With r2SCAN+rVV10, we obtain for BiLaSb (Cmcm, no. 63) a quadrupole coupling size (Bi) of 913 MHz, a highest NQR line (Bi) of 147 MHz, a field gradient Vzz (Sb) of -34.0 ×10²¹ V/m², a field gradient's asymmetry (Sb) of 0.03, a quadrupole coupling size (Sb) of 446 MHz and a highest NQR line (Sb) of 134 MHz.